{"formula": "Cu2HgSiTe3S", "sg": "Cm", "case": "holes", "xc": "r2SCAN with spin–orbit coupling", "remark": "The undoped crystal's own electrons and holes change the coefficient by 10 μV/K or more up to 10¹⁸ per cm³ at 300 K, up to 10¹⁹ at 600 K and up to 10²⁰ at 900 K, and the second set's often at heavier doping and lower temperature too. Those values, of which some even have their sign reversed, hang on the gap, and on giving electrons and holes the same relaxation time. r2SCAN usually makes a gap too narrow. HSE06 gives these bands a gap of 0.70 eV", "thermopower at 900 K for a doping level of 1e+18 cm⁻³ [uV/K]": -63, "thermopower at 900 K for a doping level of 1e+19 cm⁻³ [uV/K]": 44, "thermopower at 900 K for a doping level of 1e+20 cm⁻³ [uV/K]": 229, "thermopower at 900 K for a doping level of 1e+21 cm⁻³ [uV/K]": 125}
{"formula": "magnesium zirconate", "sg": "R3c", "case": "valence-band holes", "xc": "HSE06 with spin–orbit coupling", "thermopower at 900 K for a doping level of 1e+18 cm⁻³ [uV/K]": 920, "thermopower at 900 K for a doping level of 1e+19 cm⁻³ [uV/K]": 721, "thermopower at 900 K for a doping level of 1e+20 cm⁻³ [uV/K]": 523, "thermopower at 900 K for a doping level of 1e+21 cm⁻³ [uV/K]": 324}